Simulation summary

## Cl7Nb3Se5 in P21/m, #11
optB86b-vdW results
lattice parameter a: 7.577 angstrom
lattice parameter b: 12.646 angstrom
c-axis length: 8.082 angstrom
unit-cell angle β: 106.95 degrees